Calculated properties

Crystal & Theory & Shortest bond from adsorbate Ti to surface N [Å] & Shortest bond from adsorbate Ti to surface Ti [Å] & Shortest bond from adsorbate Br to surface Ti [Å] & Shortest bond from adsorbate N to surface Ti [Å] & Ti-Br bond length within the adsorbate [Å] & Ti-N bond length within the adsorbate [Å] \\
\hline
Ti(NH)Br$_2$ adsorbed on TiN(100) exposing both N and Ti atoms & rev-vdW-DF2 & 1.98 & 2.79 & 2.87 & 2.04 & 2.47 & 1.80 \\